DFT results

tetragonal ordered CaZr0.5Ti0.5O3 [P4/mmm] | GW (G0W0@r²SCAN) | calculated smallest direct gap: 3.949 eV | median energy of the optical transitions: 8.969 eV
cubic IrRu3 [Pm-3m] | DFT (PBEsol) | volume: 13.5 Å³ per atom